Calculated properties

Crystal  Space group  Case  Method  Result
HfNb₄C₂N₃  R3m  -  PBEsol  density of states within about 0.2 eV of the Fermi energy 0.389 states/eV per atom
tin ditelluride (SnTe₂)  P3̄m1  -  LDA+SOC  density of states within about 0.2 eV of the Fermi energy 0.550 states/eV per atom; ⟨v_F⟩ 9.244 10⁵ m/s
CeLi₂P₂  P4/nmm  same cell size and shape as CeRh₂P₂  PBEsol  density of states within about 0.2 eV of the Fermi energy 1.359 states/eV per atom; spin polarization near the Fermi level 84.65 %; largest single-site spin moment (m_max) 0.745 Bohr magnetons
CoPt₂NiAl₄  Pm  -  r²SCAN  density of states within about 0.2 eV of the Fermi energy 0.276 states/eV per atom
Li₂CdSnGe₂  R3m  -  LDA  density of states within about 0.2 eV of the Fermi energy 0.173 states/eV per atom
RuCoNiSi₆  Imm2  under 4 GPa  PBEsol  density of states within about 0.2 eV of the Fermi energy 0.328 states/eV per atom
PtCuAl  F4̄3m  -  PBE  density of states within about 0.2 eV of the Fermi energy 0.366 states/eV per atom; ⟨v_F⟩ 8.453 10⁵ m/s; G_H 6.65 GPa; E_Hill 19.61 GPa; C11 136.5 GPa; C12 123.2 GPa
CoPtGeSi  Pmm2  -  WC  density of states within about 0.2 eV of the Fermi energy 0.587 states/eV per atom; ⟨v_F⟩ 2.995 10⁵ m/s; largest single-site spin moment (m_max) 0.263 Bohr magnetons
TiSSe  -  2D slab  PBE  density of states within about 0.2 eV of the Fermi energy 0.192 states/eV per atom
Rh2As  Fm-3m  -  MS2  density of states within about 0.2 eV of the Fermi energy 0.338 states/eV per atom; ⟨v_F⟩ 8.302 10⁵ m/s
tricopper silicide (Cu₃Si)  Fm3̄m  -  LDA  density of states within about 0.2 eV of the Fermi energy 0.219 states/eV per atom; ⟨v_F⟩ 11.15 10⁵ m/s
Sr₂Mn₂SiGe  Pmm2  -  PBE  density of states within about 0.2 eV of the Fermi energy 0.746 states/eV per atom; spin polarization near the Fermi level -5.43 %; largest single-site spin moment (m_max) 3.459 Bohr magnetons